{"compound": "Ga4AlN2As3", "space_group": "#160", "system": "ε_[1-100] = +2%, uniaxial", "method": "mBEEF", "density of states within about 0.2 eV of the Fermi level [states/eV per atom]": 0.060}
{"compound": "Ba2SrMnO6", "space_group": "#225", "method": "GGA-PBEsol", "density of states within about 0.2 eV of the Fermi level [states/eV per atom]": 0.696, "spin polarisation near the Fermi level [%]": 78.19, "largest spin moment on one atom [μB]": 1.142}
{"compound": "FeSi-type PtAl", "method": "GGA-PBEsol", "density of states within about 0.2 eV of the Fermi level [states/eV per atom]": 0.210, "shear modulus (Hill average) [GPa]": 80.82, "Young's modulus (Hill average) [GPa]": 214.0, "elastic constant C11 [GPa]": 318.0, "elastic constant C12 [GPa]": 144.9, "elastic constant C44 [GPa]": 77.23}
{"compound": "V2Pt3", "space_group": "#71", "system": "(100) in-plane biaxial strain of +3%, no out-of-plane cell relaxation", "method": "GGA-PBEsol", "density of states within about 0.2 eV of the Fermi level [states/eV per atom]": 0.856, "energy relative to the unstrained cell [meV/atom]": 46.56, "mean in-plane stress, positive in tension [GPa]": 16.51}
{"compound": "Cd5Cu", "space_group": "P4/mmm", "method": "PBEsol+SOC", "density of states within about 0.2 eV of the Fermi level [states/eV per atom]": 0.363}
{"compound": "PbRhO3", "space_group": "P63/mmc", "method": "MS-B86bl", "density of states within about 0.2 eV of the Fermi level [states/eV per atom]": 0.541}
{"compound": "PdAs2O6", "space_group": "P-31m", "method": "optB88-vdW", "density of states within about 0.2 eV of the Fermi level [states/eV per atom]": 0.441}
{"compound": "Sr2Pt3ZnSb4", "space_group": "P-4m2", "method": "r²SCAN", "density of states within about 0.2 eV of the Fermi level [states/eV per atom]": 0.286}